Within r²SCAN+rVV10//rev-vdW-DF2, CHC adsorbed on N-precovered Ru(0001) with 5.9 N atoms per nm² (1.02 nm² cell) (remark: the same calculation in rev-vdW-DF2 missed its lab check on clean surfaces) is found to have a formation energy relative to CH₄(g) and H₂(g) of 2.92 eV and a coverage-induced change in adsorption energy from the clean surface (positive if weaker) of 0.93 eV.
Within HSE06 on r²SCAN geometries, an In atom (bonded to 6 O; 2.70 Å from the defect) at an O vacancy (charge +2; the missing O was bonded to 3 In and 1 Zn; nearest metals In at 2.1 Å, Zn at 2.1 Å, In at 2.3 Å, In at 2.7 Å and In at 3.3 Å) in a-In–Ga–Zn–O with cation ratio In:Ga:Zn = 2:1:2 (remark: such values missed their lab check, which had only other elements; a learned potential made the glass) is found to have a ¹¹⁵In NMR quadrupolar coupling parameter C_Q of -271 MHz.